Calculated properties

Formula, Symmetry, System, Theory, Remark, Result
diamond (C), -, "Ge_C–B_C, most stable geometry for each charge state", HSE06, -, donor level (+1/0) above Ev 0.48 eV; ∂(ε(+1/0) − E_VBM)/∂P 2 meV/GPa; rate of change with pressure of EC − ET for the (+1/0) level 3 meV/GPa
"lone In atom on free-standing graphene with a single C vacancy, strained by +4% biaxially", -, -, rev-vdW-DF2 on r2SCAN+rVV10 geometries, the same calculation in r2SCAN+rVV10 missed its lab check, "binding strength at the deepest site, measured from the isolated atom (positive if bound) 3.03 eV; ETS − E_free atom for penetration through the sheet -1.46 eV; energy change from an adatom on the pristine sheet to the most stable site -1.75 eV; ETS for penetration vs. adatom on the pristine sheet -0.18 eV"
the aqueous cleavage of the Si-O bond of SiF3-OSi(OH)3 (a cluster model of SiO2) by HF2⁻, -, "2 further explicit waters, etchant at 1 mol/L, associative path", r2SCAN-D4/SMD//B3LYP-D4, "this method missed its lab check; in ωB97M-V/SMD it lies below a neighboring minimum, so is no barrier from that side", ΔG(separated reactants → H-transfer TS3) at 25 °C -47.3 kJ mol⁻¹
gaseous SbMe2(NHtBu), -, name: (tert-butylamido)dimethylantimony, binary-encounter-Bethe (BEB) theory on Hartree-Fock orbitals with an ωB97M-V threshold, not checked against measurements, electron energy at the ionization cross section maximum 71 eV
the gas-phase dissociation PdMe2(PMe3) → PdMe(PMe3) + CH3, -, -, PBE0-D3(BJ)//ωB97X-D3(BJ), not checked against measurements, bond cleavage energy at 0 K 1.93 eV
Ni grown on Ni(111) by thermal ALD with Ni(CH2CHCH2)Cp as the precursor and CH3CH2OH as the co-reactant, -, "doses: 10 Pa for 2 s then 100 Pa for 10 s, with 5 s purges", a mean-field microkinetic model on rev-vdW-DF2 (worse than guessing on published processes), "this model missed its lab check; may miss an oxide, with no Hubbard U; the model has no sink for the precursor's carbon, so any that stays limits growth; no growth of Ni, with solid C favoured; that may be false, as this functional puts deposition too far uphill", net areal density of Ni atoms added per cycle at 100 °C 0.00 atoms/nm²; net areal density of Ni atoms added per cycle at 200 °C 0.00 atoms/nm²; net areal density of Ni atoms added per cycle at 300 °C 0.00 atoms/nm²; net areal density of Ni atoms added per cycle at 400 °C 0.00 atoms/nm²
β-Si3N4(0001) functionalized with NH2 at 6.0/nm² and NH at 6.0/nm², -, "band of the Si-N stretch of NH2 bonded to Mo and Si (one mode per cell) at the reacting site after the step Mo(CO)6 → Mo(CO)5* + CO, cell area 1.5 nm²", rev-vdW-DF2, not checked against measurements; the product may have lower forms, infrared intensity per cell for polarization perpendicular to the surface 56 km/mol
WC, P-6m2, "B migration by the interstitial mechanism, on the way B takes a site of C and pushes that atom out", RPBE on rescaled r2SCAN geometries, not checked against measurements; a lower path may have been missed, 3D migration energy barrier Em without zero-point correction 5.21 eV; migration energy Em for three-dimensional diffusion including r2SCAN ZPE 5.19 eV
InP, F-43m, "Sb_P at the In core of the 30° Shockley partial dislocation, Burgers vector 1/6⟨112⟩, line along ⟨110⟩, glide plane (111), core structure: glide set, with its core atoms paired along the line, one defect per 16.7 Å of line", r2SCAN, this method missed its lab check in Si, binding energy to the dislocation in charge state 0 (positive = attractive) 0.33 eV
bare C54-phase TiSi2(001), -, "surface Ti atom (bonded to 8 Si, and to Al of the adsorbate; level with the adsorbate-free surface's top heavy atom) beside reacted AlHMe2 (split into C2H6Al (on Si and Ti) and H (on Si and Ti)), coverage = 0.64/nm2", RPBE ΔSCF on r2SCAN+rVV10 geometries, "its lab check passed, but had no case like this; the thin slab distorts; the surface is metastable, as it has a lower form; its calibration, in a metal, may not carry over; other products may be lower", Ti 2p3/2 core-level binding energy relative to EF (calibrated against one experimental peak) 453.94 eV
AlAs, F-43m, "shear plane (111), shear direction [-1-12], remaining stresses zero", PBEsol, -, τ_true(γ = 1.4%) 0.46 GPa; τ_true(γ = 3.5%) 1.18 GPa; τ_true(γ = 7%) 2.49 GPa; τ_true(γ = 10.5%) 3.88 GPa; τ_true(γ = 14%) 5.34 GPa; τ_true(γ = 17.5%) 6.79 GPa
MgSiO3 glass, -, "one Ar atom, at one cell's bottleneck, in a ring of 3 Mg, 3 Si and 6 O atoms, centred 2.03 Å from the nearest atom of the undisturbed glass, closest contact Ar to O 2.45 Å", rev-vdW-DF2 on r2SCAN+rVV10 geometries, "not checked against measurements; a learned potential made the glass; bonds of the glass change; one of the path's saddles is unconfirmed, so the barrier may be too low; a lower path may be missing", "permeation activation energy EP (maximum along the most favorable pathway through the glass, measured from the free gas) 3.11 eV; activation energy for diffusion, from the most stable site to the top of the easiest path through the glass 2.40 eV"
reaction CH3CH2OH* + O* → CH3CH2O* + OH* on Mo(110) precovered with 10.7 O per nm², -, surface cell area 1.12 nm², harmonic transition-state theory on r2SCAN+rVV10//rev-vdW-DF2, "the same calculation in rev-vdW-DF2 missed its lab check on clean surfaces' barriers; the layer has a lower arrangement that the search missed; the layer rearranges into a higher form than its reference, and a lower one may exist", "lg(kf/s⁻¹) at 200 °C, site-normalised, unit coverages 6.3; lg(kf/s⁻¹) at 300 °C, site-normalised, unit coverages 7.4; lg(kf/s⁻¹) at 400 °C, site-normalised, unit coverages 8.1; log10 of the reverse reaction rate per site in s⁻¹ at unit coverages and 300 °C 1.5"
HfZrO4, Pc, "Cr_Hf, polar orthorhombic phase, Hf and Zr in alternate (001) planes, charge 0, spin 1, about C1 symmetry, nucleus: O with 1 Cr at 1.96 Å, 1 Hf at 2.03 Å and 1 Zr at 2.15 Å, 1.96 Å from the atom with the most spin", HSE06, -, ¹⁷O isotropic hyperfine coupling constant 2.39 MHz; anisotropic ¹⁷O hyperfine coupling constant b (A∥ = a + 2b) 2.67 MHz; e²qQ/h for ¹⁷O -3.32 MHz; EFG asymmetry parameter η 0.79; spin density integrated over the atom's Voronoi cell 0.012 electrons; s-projected spin magnetization within the atom's PAW sphere -0.001 electrons
Nb2N, P-31m, migration of the Li interstitial, PBEsol on r2SCAN geometries, not checked against measurements, "migration barrier within the (001) plane 1.36 eV; migration barrier in all three dimensions 1.61 eV; formation energy of the highest transition state for Li migration, referenced to bulk Li 5.01 eV"
a-InZnO (In:Zn = 2:1), -, "O atom (bonded to 1 In and 3 Zn; 2.84 Å from the defect) at interstitial H (charge -1; as a hydroxyl; nearest metals In at 2.4 Å, In at 2.7 Å, In at 2.7 Å, In at 2.8 Å and Zn at 2.8 Å)", HSE06 on r2SCAN geometries, "such values missed their lab check; a learned potential made the glass; the structure isn't a minimum in HSE06; it may ionize in a larger cell; metals trap two of the electrons, and in HSE06 such forms are almost never as stable as charge +1", ¹⁷O quadrupole coupling C_Q (eQV_zz/h) -2.02 MHz
zinc-blende GaAs, F-43m, "interstitial W, charge +2, spin 1, about C3v symmetry, nucleus: Ga with 4 As at 2.44 to 2.48 Å, 4.72 Å from the atom with the most spin, mean of 6 alike", DD-PBE0 on HSE06 geometries, -, spin density integrated over the atom's Voronoi cell 0.005 electrons
gaseous PF4, -, name: phosphorus tetrafluoride, binary-encounter-Bethe (BEB) theory on G0W0 levels//ωB97X-D3(BJ), not checked against measurements, electron-impact total ionization cross section (TICS) at 12 eV 0.0432 Å²; electron-impact total ionization cross section (TICS) at 15 eV 0.154 Å²; electron-impact total ionization cross section (TICS) at 20 eV 0.806 Å²; electron-impact total ionization cross section (TICS) at 30 eV 2.95 Å²; electron-impact total ionization cross section (TICS) at 50 eV 5.40 Å²; electron-impact total ionization cross section (TICS) at 70 eV 6.49 Å²
a-GaZnO (Ga:Zn = 5:1), -, "Ga atom (bonded to 4 O; 3.14 Å from the defect) at an O vacancy with one H 2.2 Å away (charge -1; as H on metal; the missing O was bonded to 2 Ga and 1 Zn; the metals nearest to the vacant site are Ga at 1.6 Å, Ga at 1.7 Å, Zn at 2.4 Å, Ga at 3.0 Å and Ga at 3.1 Å)", LAK on r2SCAN geometries, such values missed their lab check; a learned potential made the glass; metals trap two of the electrons, ⁷¹Ga quadrupolar coupling constant C_Q -12.5 MHz
WN, Pm-3m, Os_N, PBEsol on r2SCAN geometries, not checked against measurements, "Os impurity formation energy, referenced to bulk Os and N2 3.41 eV"
amorphous indium gallium zinc oxide with an atomic ratio of In:Ga:Zn = 1:3:6, -, "Zn atom (bonded to 4 O; 4.00 Å from the defect) at interstitial H (charge +1; as a hydroxyl; nearest metals Zn at 2.4 Å, Zn at 2.4 Å, Zn at 2.5 Å, Ga at 2.6 Å and Zn at 2.6 Å)", HSE06 on r2SCAN geometries, such values missed their lab check; a learned potential made the glass, QCC C_Q for Zn-67 -15.4 MHz
Ru, P6_3/mmc, "substitutional-interstitial Mn-O pair (Mn on the Ru site), supercell of 96 sites, pair distance 3.22 Å, 2 shared host neighbours, O with 4 neighbouring Ru", r2SCAN, -, excess relaxation volume of the pair over the two separated defects combined 0.0 Å^3; maximum host-atom displacement 0.38 Å; partial charge on manganese from Bader analysis 0.67 e; shortest Mn-Ru interatomic distance 2.63 Å; displacement of Mn from the ideal lattice site 0.02 Å; partial charge on oxygen from Bader analysis -0.96 e
wurtzite GaN, P6_3mc, "Li_Ga–In_Ga, charge -1, spin 1/2, about Cs symmetry, nucleus: N with 3 Ga at 1.94 Å and 1 Li at 2.36 Å, with the most spin", r2SCAN on HSE06 geometries, in a test radical the isotropic part was over 25% off the all-electron value, a_iso(¹⁴N) 49.0 MHz; ¹⁴N dipolar HFCC A_dip (A∥ = A_iso + 2A_dip) 32.8 MHz
amorphous indium gallium zinc oxide with an atomic ratio of In:Ga:Zn = 2:3:1, -, "In atom (neighbours O at 2.13, 2.14, 2.16, 2.19, 2.19 and 2.62 Å; nearest metal Ga at 3.04 Å; 1.94 Å from the defect) at an O vacancy (charge +2; the missing O was bonded to 1 In and 2 Ga; nearest metals In at 1.9 Å, Ga at 2.5 Å, Ga at 2.6 Å, Ga at 3.0 Å and Ga at 3.3 Å)", r2SCAN, "not checked against measurements; a learned potential made the glass; without the cell's charged background, about 0.2 eV higher per unit of positive charge; with the core hole its sign may differ", "initial-state contribution to the In 1s binding energy shift from the average over In atoms in the defect-free film 0.52 eV; In 1s binding energy shift in the initial-state approximation, relative to the same atom without the defect 0.34 eV"